Computed values

crystal	case	functional	remark	result
atomic Br adsorbed on Si0.5Ge0.5(100)-(2×1), with one H on each dimer atom	0.82/nm² coverage	r2SCAN+rVV10	one random arrangement of the alloy; a bond of the surface opens	shortest bond from adsorbate Br to surface Si 2.24 Å
HBr adsorbate on a bare β-Si₃N₄(0001) slab	molecular adsorbate, areal density 0.67 nm⁻²	r2SCAN+rVV10	the surface is metastable, as it has a lower form; at best metastable, as a reacted form is lower in r2SCAN+rVV10	shortest bond from adsorbate Br to surface Si 2.49 Å; largest change in Br-H bond length on adsorption 0.025 Å
SiBr2I2 adsorbed on Si-terminated tetragonal WSi2(112)	-	rev-vdW-DF2	an adsorbate has partly split; a pose with a barely broken bond is lower; some starts fell apart, so it may be short-lived	shortest bond from adsorbate Br to surface Si 2.37 Å; shortest bond from adsorbate I to surface Si 2.57 Å; longest Br-Si bond length within the adsorbate 2.75 Å; longest Si-I bond length within the adsorbate 2.97 Å